| Compound | Case | Method | Remark | Ionisation energy (face near the dopants) [eV] | Ionisation energy (far face) [eV] | Electron affinity (face near the dopants) [eV] | Electron affinity (far face) [eV] | Theoretical band gap (counting any surface states) [eV] |
|---|---|---|---|---|---|---|---|---|
| a free-standing (001) film of 6 cation layers cut from monoclinic (P21/c) HfO2 | 2×1 cell, bare, doped with 2 Gd for Hf and 1 O vacancy per 53 Å² cell, dopants in the outermost cation layer | one-shot HSE06 on r²SCAN+rVV10 orbitals and geometries | not checked against measurements; includes a lasting rearrangement of the host; the k-mesh can miss a band edge; 4f levels left out | 6.95 | 8.16 | 1.90 | 3.10 | 5.06 |